Task: estimate the transition-state theory on HSE06-D3(BJ)//r2SCAN+rVV10 result for the reaction HfCl4 → HfCl3* + Cl* at a full inhibitor layer of benzotriazole (bound by benzotriazole + OH* → C6H4N3* + H2O; 4.2 per nm²), less one molecule per cell, on a-HfO2 slab with 6.7 surface OH per nm² (1.19 nm² slab cell, gas phase at 10 Pa) (remark: not checked against measurements; from a constrained structure, not a true saddle; one patch of a glass that a learned potential made; the top may be a constrained point on the way into the layer; with estimated vibrations).
Answer: Arrhenius activation energy of the surface reaction starting from the adsorbed state at 250 °C 0.84 eV, log10 of the rate constant from the adsorbed state in s⁻¹ at 250 °C 6.3 and log10(r_fwd / s⁻¹) per site at 250 °C, reverse reaction neglected 2.1

Q: What does transition-state theory on r2SCAN+rVV10 give for the reaction O-H* + NiCp2 → O-Ni(C5H5)* + CpH (NiCp2 = bis(cyclopentadienyl)nickel) at a full inhibitor layer of (dimethylamino)trimethylsilane (bound by SiMe3(NMe2) + H* → SiC3H9* + C2H7N; 2.8 per nm²), less one molecule per cell, on a-SiO2 slab with 4.1 surface OH per nm² (1.45 nm² slab cell, gas phase at 10 Pa) (remark: not checked against measurements; one patch of a glass that a learned potential made; the slab has a lower form; with estimated vibrations)?
A: The Arrhenius activation energy of the surface reaction starting from the adsorbed state at 250 °C is 1.14 eV, the log10 of the pre-exponential factor for the reaction from the adsorbed state in s⁻¹ at 250 °C is 11.7, the log10 of the rate constant from the adsorbed state in s⁻¹ at 250 °C is 0.8, the log10 of the reverse rate constant in s⁻¹ at 250 °C is 5.2, the Arrhenius activation energy for desorption of the gaseous product at 250 °C is 0.83 eV and the log₁₀ of the Arrhenius prefactor for desorption of the gaseous reaction product, in s⁻¹, at 250 °C is 16.7.

Task: estimate the transition-state theory on r2SCAN+rVV10 result for the reaction MoCl5 → MoCl4* + Cl* at a full inhibitor layer of acetone (bound by acetone → C3H5O* + ½ H2; 3.4 per nm²), less one molecule per cell, on pristine TiN(100) (1.78 nm² slab cell, gas phase at 10 Pa) (remark: not checked against measurements; from a constrained structure, not a true saddle; with estimated vibrations).
Answer: Arrhenius activation energy of the surface reaction starting from the adsorbed state at 400 °C 1.00 eV, log10 of the pre-exponential factor for the reaction from the adsorbed state in s⁻¹ at 400 °C 13.2, log10 of the rate constant from the adsorbed state in s⁻¹ at 400 °C 5.7, log10 of the reverse rate constant in s⁻¹ at 400 °C 12.0 and log10(r_fwd / s⁻¹) per site at 400 °C, reverse reaction neglected 4.1

Q: What does transition-state theory on rev-vdW-DF2//r2SCAN+rVV10 give for the reaction HfCp2Me2 → Hf(C5H5)2Me* + Me* (HfCp2Me2 = bis(cyclopentadienyl)dimethylhafnium) at a full inhibitor layer of aniline (bound by aniline → C6H6N* + ½ H2; 2.7 per nm²), less one molecule per cell, on W (110), bare (1.48 nm² slab cell, gas phase at 10 Pa) (remark: not checked against measurements; a lower path may exist; with estimated vibrations)?
A: The Arrhenius activation energy of the surface reaction starting from the adsorbed state at 250 °C is 0.75 eV, the log10 of the rate constant from the adsorbed state in s⁻¹ at 250 °C is 2.8, the log10 of the reverse rate constant in s⁻¹ at 250 °C is 5.3 and the log10(r_fwd / s⁻¹) per site at 250 °C, reverse reaction neglected is -3.0.

Task: estimate the transition-state theory on r2SCAN+rVV10 result for the reaction [C4H9S]* + MoO2Cl2 → Cl* + [C4H9S]MoO2Cl at a full inhibitor layer of butanethiol (bound by BuSH → C4H9S* + ½ H2; 5.7 per nm²) on Ru(0001), with a quarter layer of O in hcp hollows (2×2) (1.76 nm² cell, gas at 10 Pa) (remark: not checked against measurements; from a constrained structure, not a true saddle; the top may be a constrained point on the way into the layer; with estimated vibrations).
Answer: Arrhenius activation energy of the surface reaction starting from the adsorbed state at 400 °C 2.11 eV, log10 of the pre-exponential factor for the reaction from the adsorbed state in s⁻¹ at 400 °C 12.8, log10 of the rate constant from the adsorbed state in s⁻¹ at 400 °C -2.9, log10 of the reverse rate constant in s⁻¹ at 400 °C 6.5 and base-10 logarithm of the reactive sticking coefficient, 400 °C -15.9

Task: estimate the transition-state theory on r2SCAN+rVV10 result for the reaction HfCp(NMe2)3 → Hf(C5H5)(NMe2)2* + NMe2* (HfCp(NMe2)3 = (cyclopentadienyl)tris(dimethylamido)hafnium) on Cu (100), bare (1.01 nm² slab cell, gas phase at 10 Pa) (remark: this method missed its lab check on sticking probabilities; crowded by its periodic images; the adsorbed molecule has a nearly broken bond).
Answer: Arrhenius activation energy of the surface reaction starting from the adsorbed state at 250 °C 0.77 eV, log10 of the pre-exponential factor for the reaction from the adsorbed state in s⁻¹ at 250 °C 9.7, log10 of the rate constant from the adsorbed state in s⁻¹ at 250 °C 2.4 and log10(r_fwd / s⁻¹) per site at 250 °C, reverse reaction neglected 2.4